How well do first-principles methods describe HoCo4B4 (P42/nmc)?

Lattice constant c. Calculations give 6.96 Å with PBE. Experiment gives 7.003 Å (298 K).

Lattice constant a. Calculations give 4.996 Å with PBE. Experiment gives 5.02 Å (298 K).